Within harmonic transition-state theory on r2SCAN+rVV10//rev-vdW-DF2, Pt(cod)* + O* → Pt(cyclo[CH2CH2CHCHCH2CHCHCH])* + OH* on Pt(111) (cod: 1,5-cyclooctadiene) (remark: the same calculation in rev-vdW-DF2 missed its lab check on barriers) is found to have a common logarithm of the rate constant of the forward reaction in s⁻¹ per site, at 200 °C and unit coverages of 0.1, a common logarithm of the rate constant of the forward reaction in s⁻¹ per site, at 300 °C and unit coverages of 2.4, a common logarithm of the rate constant of the forward reaction in s⁻¹ per site, at 400 °C and unit coverages of 4.0 and a log10 of the backward rate constant in site⁻¹ s⁻¹ at 300 °C and unit coverages of 4.6.

the surface reaction MoBr4_ads → MoBr3_ads + Br_ads on Mo(110) with 3.6 × 10¹⁴ cm⁻² of preadsorbed C2H5 (A = 1.12 nm²) was studied in harmonic transition-state theory on r2SCAN+rVV10//rev-vdW-DF2 (remark: the same calculation in rev-vdW-DF2 missed its lab check on clean surfaces' barriers; an adsorbed state may be short-lived; the saddle has no imaginary mode on a rigid slab; an earlier saddle may be higher; may be too fast, as any rise to the separated fragments isn't counted; further bonds break past the saddle), where its lg(k_fwd/s⁻¹) at 200 °C equals 9.0, its lg(k_fwd/s⁻¹) at 300 °C equals 9.7 and its lg(k_fwd/s⁻¹) at 400 °C equals 10.1.

Within harmonic transition-state theory on r2SCAN+rVV10//rev-vdW-DF2, the reaction Ru(C2H5)Cp(CO)2* + O* → Ru(cyclo[CCHCHCHCH])(C2H5)(CO)2* + OH* on Ru(0001) precovered with 7.5 O per nm² (A = 1.59 nm²) (remark: the same calculation in rev-vdW-DF2 missed its lab check on clean surfaces' barriers; an adsorbed state may be short-lived; may be too fast, as any rise to the separated fragments isn't counted) is found to have a common logarithm of the rate constant of the forward reaction in s⁻¹ per site, at 200 °C and unit coverages of 4.9, a common logarithm of the rate constant of the forward reaction in s⁻¹ per site, at 300 °C and unit coverages of 6.2 and a common logarithm of the rate constant of the forward reaction in s⁻¹ per site, at 400 °C and unit coverages of 7.2.

dissociation of adsorbed Mo(PF3)6 into adsorbed Mo(PF3)5 and PF3 on the (110) surface of tetragonal MoSi2, Mo/Si-terminated was studied in harmonic transition-state theory on RPBE//rev-vdW-DF2 (remark: only an estimate, as no saddle converged; the reactant is unbound in this method, so this means little), where its lg(k_fwd/s⁻¹) at 200 °C equals -3.4, its lg(k_fwd/s⁻¹) at 300 °C equals -0.5 and its lg(k_fwd/s⁻¹) at 400 °C equals 1.5.

the reaction AlCpI* → Al(Cp)* + I* on Al-terminated D023-ZrAl3(110) was studied in harmonic transition-state theory on r2SCAN+rVV10//rev-vdW-DF2 (remark: the same calculation in rev-vdW-DF2 missed its lab check on barriers), where its lg(k_fwd/s⁻¹) at 200 °C equals 12.2, its lg(k_fwd/s⁻¹) at 300 °C equals 12.3, its lg(k_fwd/s⁻¹) at 400 °C equals 12.3 and its log10 of the backward rate constant in site⁻¹ s⁻¹ at 300 °C and unit coverages equals 10.3.

the reaction Hf(cyclo[CCHCHCHCH])Cl3* → HfCl3* + cyclo[CCHCHCHCH]* on Hf/N-terminated HfN(100) was studied in harmonic transition-state theory on RPBE//rev-vdW-DF2, where its lg(k_fwd/s⁻¹) at 200 °C equals -9.4, its lg(k_fwd/s⁻¹) at 300 °C equals -5.5, its lg(k_fwd/s⁻¹) at 400 °C equals -2.7 and its log10 of the backward rate constant in site⁻¹ s⁻¹ at 300 °C and unit coverages equals 4.9.

the surface reaction Ir(PF3)* ⟶ Ir* + PF3* over Si-terminated IrSi (011) (b < a < c) bearing 16.5 Si per nm² of precoverage (A = 1.57 nm²) was studied in harmonic transition-state theory on rev-vdW-DF2 (remark: this method missed its lab check on clean surfaces' barriers; the surface itself rearranges; the layer rearranges into a higher form than its reference, and a lower one may exist; only an estimate, as no saddle converged), where its lg(k_fwd/s⁻¹) at 200 °C equals 1.0, its lg(k_fwd/s⁻¹) at 300 °C equals 3.3 and its lg(k_fwd/s⁻¹) at 400 °C equals 4.8.

the reaction CH2* → CH* + H* on Al/Cu-terminated η2-CuAl(001) (axes b < c < a) was studied in harmonic transition-state theory on RPBE//rev-vdW-DF2, where its lg(k_fwd/s⁻¹) at 200 °C equals -4.0, its lg(k_fwd/s⁻¹) at 300 °C equals -1.0, its lg(k_fwd/s⁻¹) at 400 °C equals 1.2 and its log10 of the backward rate constant in site⁻¹ s⁻¹ at 300 °C and unit coverages equals 3.0.

Within harmonic transition-state theory on r2SCAN+rVV10//rev-vdW-DF2, the reaction Cu(hfac)(vtms)* → Cu(CF3C(O)CC(CF3)O)(vtms)* + H* on Al-terminated θ-CuAl2(001) precovered with 15.9 Al per nm² (1.83 nm² cell, hfac: hexafluoroacetylacetonate, vtms: vinyltrimethylsilane, SiC5H12) (remark: the same calculation in rev-vdW-DF2 missed its lab check on clean surfaces' barriers; the surface itself rearranges; a bond is so stretched that an adsorbate may be little more than its pieces; an adsorbed state may be short-lived; it may split as it lands; the barrier may be far too high, as the path may not begin at the reactant's lowest pose; may be too fast, as any rise to the separated fragments isn't counted) is found to have a lg(k_fwd/s⁻¹) at 200 °C of -11.6, a lg(k_fwd/s⁻¹) at 300 °C of -7.2 and a lg(k_fwd/s⁻¹) at 400 °C of -4.0.

the reaction CH3NC(CH3)NCH2* → CH3NC(CH3)NCH* + H* on Al/Ru-terminated RuAl(110) was studied in harmonic transition-state theory on r2SCAN+rVV10//rev-vdW-DF2 (remark: the same calculation in rev-vdW-DF2 missed its lab check on barriers; the slab's lower magnetic state isn't used), where its lg(k_fwd/s⁻¹) at 200 °C equals 13.0, its lg(k_fwd/s⁻¹) at 300 °C equals 13.1, its lg(k_fwd/s⁻¹) at 400 °C equals 13.1, its log10 of the backward rate constant in site⁻¹ s⁻¹ at 300 °C and unit coverages equals 6.7 and its log10 of the reactive sticking probability at 300 °C equals 0.0.

Within harmonic transition-state theory on RPBE//rev-vdW-DF2, the reaction Cu(P(CH3)3)(Cp)* → Cu(cyclo[CCHCHCHCH])(P(CH3)3)* + H* on Cu(111) (remark: the reactant is unbound in this method, so this means little) is found to have a lg(k_fwd/s⁻¹) at 200 °C of -0.5, a lg(k_fwd/s⁻¹) at 300 °C of 1.7 and a lg(k_fwd/s⁻¹) at 400 °C of 3.4.

the decomposition of surface-bound HCOOH to surface-bound COOH and H on Ir(111) with 7.8 coadsorbed Cl atoms per nm² (A = 1.03 nm²) was studied in harmonic transition-state theory on RPBE//rev-vdW-DF2 (remark: the layer rearranges into a higher form than its reference, and a lower one may exist; the search may have missed a lower arrangement of the layer), where its lg(k_fwd/s⁻¹) at 200 °C equals -3.9, its lg(k_fwd/s⁻¹) at 300 °C equals -1.5, its lg(k_fwd/s⁻¹) at 400 °C equals 0.3, its log10 of the backward rate constant in site⁻¹ s⁻¹ at 300 °C and unit coverages equals 5.5 and its log10 γ (reaction probability per gas-phase collision with the surface, no blocking by the layer, 300 °C) equals -17.8.